Computed values

## cubic CaCu₃Sn₄O₁₂ (space group Im3̄), neutral O vacancy, 40-atom cell, from the pure elements
LDA results
remark: doubtful: it includes the strain energy of another functional's geometry
defect formation energy: 3.4 eV

## monoclinic ferrous fluoride (FeF₂) (space group C2/m)
PBEsol results
remark: not the ground state
magnetization M: 1.3 μB/atom
measured: FeF2 (amorphous): saturation moment per atom = 1.3 μB (film, approximate; saturated at high field, below 21 K, magnetization)

## Zn3SeTe2 (space group Cc)
Stillinger-Weber (force field) results
mean atomic volume: 26 Å³/atom

## monoclinic Bi₃SbO₂S₄ (space group Cm)
r2SCAN results
enthalpy of formation: -0.7 eV per atom

## AgTaO3 (space group P4/mbm), (101) surface, 6.4 Å film
HSE06 results
electron affinity χ: 3.3 eV

## monoclinic tungsten monoboride (WB) (space group C2/c), Ir atom occupying a W lattice site, 1 in 14
r2SCAN+SOC results
energy of substitution: 1.5 eV

## (001)-oriented orthorhombic Hf₂BN surface (space group Cmcm), 9.5 Å film
PBEsol results
N(E) within ~0.2 eV of EF: 0.431 states/eV per atom

## monoclinic ordered Sn₀.₅Ge₀.₅Se₂ (space group Pc)
HSE06 results
computed largest Eg near the Fermi energy: 2.465 eV
computed HOMO-LUMO energy gap ΔEHL: 2.465 eV

## monoclinic Na₂HOBr (space group P2₁/m), neutral Na vacancy (4-fold site), 30-atom cell
DD-RSH-CAM results
computed largest Eg near the Fermi energy: 4.158 eV
computed HOMO-LUMO energy gap ΔEHL: 2.270 eV
maximum spin magnetic moment on a single atom: 0.389 μ_B

## Ta4NbC5 (space group I4/m), (001) surface, 6.7 Å film
r2SCAN results
electron work function: 3.5 eV

## rhombohedral CaY₂Al₉ (space group R3̄m), W atom occupying a Ca lattice site, 1 in 4
PET-OMAD-S (machine-learned potential) results
energy of substitution: 2.6 eV

## rhombohedral La₂BiTe (space group R3̄m), P atom occupying a Te lattice site, 1 in 7
r2SCAN+SOC results
remark: doubtful: it includes the strain energy of another functional's geometry
energy of substitution: 0.1 eV

## orthorhombic Ca₂AsH (space group Cmcm), neutral As vacancy, 32-atom cell
HSE06 results
computed largest Eg near the Fermi energy: 0.450 eV
computed HOMO-LUMO energy gap ΔEHL: 0.321 eV
net spin magnetic moment per cell: 1 μ_B
maximum spin magnetic moment on a single atom: 0.039 μ_B

## tetragonal SrLa₂InN (space group P4/mmm)
HSE06 results
N(E) within ~0.4 eV of EF: 0.383 states/eV per atom

## V5Cr (space group P63/mmc), (10-10) surface, 8.5 Å film
PBEsol results
N(E) within ~0.2 eV of EF: 1.148 states/eV per atom

## YPtP (space group P-6m2), (11-20) surface, 12.2 Å film
r2SCAN results
N(E) within ~0.2 eV of EF: 0.324 states/eV per atom

## (101̄0)-oriented trigonal Hf₂VN₃ surface (space group P3̄m1), 8.1 Å film
r2SCAN+SOC results
remark: doubtful
N(E) within ~0.2 eV of EF: 0.448 states/eV per atom

## AuGaS2 (space group Cc), (010) surface, 4.2 Å film
PBEsol results
valence band maximum below the vacuum level: 5.4 eV

## CdB2GeO6 (space group R-3), Bi substituting for Cd, 1 in 4
AM05 results
remark: doubtful: it includes the strain energy of another functional's geometry
energy of substitution: 2.1 eV

## AgHg2InS4 (space group Cm), Sb substituting for Hg (site 1 of 2), 1 in 8
r2SCAN results
computed largest Eg near the Fermi energy: 0.399 eV
computed HOMO-LUMO energy gap ΔEHL: 0.000 eV

## (110)-oriented monoclinic Co₃PtNi₂ surface (space group C2/m), 9.7 Å film
HSE12s results
N(E) within ~0.2 eV of EF: 0.249 states/eV per atom
spin polarisation near the Fermi level: -19.81 %

## BaCa3Mg4P4H4 (space group I4mm)
vdW-DF3-opt2 results
computed energy band gap: 1.1 eV

## MgO2 (space group Pa-3), Cd substituting for Mg, 1 in 16
r2SCAN results
lattice parameter a: 4.866 Å
⟨dNN⟩ (dopant site, 6-fold coordination): 2.253 Å
relative change in mean atomic volume: 2.013 %

## (112̄0)-oriented rhombohedral ordered Mg₀.₅Cd₀.₅Te surface (space group R3m), 4.6 Å film
HSE12 results
valence band maximum below the vacuum level: 6.3 eV

## MoRh7 (space group Fm-3m), neutral Rh vacancy (next to 12 Rh), 32-atom cell
HSE06 results
N(E) within ~0.4 eV of EF: 0.766 states/eV per atom

## Th2Ge, (101) film, about 12 Å thick, with Ga for the outermost Ge
HSE06 results
computed energy band gap: 0.0 eV

## cubic Ni₂As (space group Fm3̄m), Ag atom occupying a Ni lattice site, 1 in 16
r2SCAN results
energy of substitution: 1.4 eV

## monoclinic MgNi₂Cu₃ (space group C2/m), Pt atom occupying a Cu lattice site, 1 in 18
PBEsol results
lattice parameter a: 8.851 Å
b-axis length: 5.114 Å
unit cell dimension c: 6.954 Å
⟨dNN⟩ (dopant site, 12-fold coordination): 2.598 Å
relative change in mean atomic volume: 0.962 %

## monoclinic lithium cuprate (Li₂CuO₂) (space group C2/m), Cd atom occupying a Li lattice site, 1 in 12
r2SCAN+rVV10 results
computed largest Eg near the Fermi energy: 0.627 eV
computed HOMO-LUMO energy gap ΔEHL: 0.000 eV

## monoclinic HfPt₃S₈ (space group C2/m), sheet, 2 layers
rVV10 results
cleavage energy: 0.4 J/m2

## rhombohedral Hf₆O (space group R3̄)
v2-sregTM results
N(E) within ~0.4 eV of EF: 0.557 states/eV per atom

## tetragonal Li₂Mg₂BiAs (space group P4̄m2)
HSE06 results
computed largest Eg near the Fermi energy: 1.125 eV
computed HOMO-LUMO energy gap ΔEHL: 1.125 eV